Task: estimate the HSE result for a (10-10)-oriented surface of Mg$_2$MnPd$_3$ (No. 164) (7.6 Å film) (remark: not the ground state).
Answer: calculated E$_{gap}$ 0.00 eV

Task: estimate the optPBE-vdW result for Ga substituting for In in CuInSn (F-43m) (12.5% Ga) (remark: doubtful).
Answer: density of states N(E) averaged over approximately E$_F$ ± 0.4 eV 0.344 states/eV per atom

Task: estimate the r²SCAN+SOC result for an antimony-for-titanium substitution in TiAl$_2$ (No. 65) (1 in 12).
Answer: density of states N(E) averaged over approximately E$_F$ ± 0.4 eV 0.465 states/eV per atom

Q: What does vdW-DF-C09 give for a (110)-oriented surface of TiV$_2$Ir (No. 40) (9.8 Å film)?
A: The calculated E$_{gap}$ is 0.00 eV.